## IrO4Rh (space group #65)
MACE-MPA-0 (machine-learned potential) results
bulk modulus K: 219 GPa

## B1 BiY
PBEsol results
bulk modulus K: 60 GPa

## CSi (space group #187)
PBE results
bulk modulus K: 192 GPa
expt.: CSi (β (cubic), F-43m): bulk modulus = 224 GPa

## CdPbTe2 (space group #31)
PBEsol results
bulk modulus K: 15 GPa

## Hf (space group Fm-3m)
PBEsol results
bulk modulus K: 109 GPa
expt.: Hf (hcp, P63/mmc): bulk modulus = 109 GPa (polycrystal, 298 K)

## TaWCo6 (space group Fm-3m)
MACE-MPA-0 (machine-learned potential) results
bulk modulus K: 237 GPa

## Al2RhRu3Ti2 (space group #123)
PET-OMAD-S (machine-learned potential) results
bulk modulus K: 201 GPa

## MoPt2S8Sn (space group #12)
PET-OMat-S (machine-learned potential) results
bulk modulus K: 42 GPa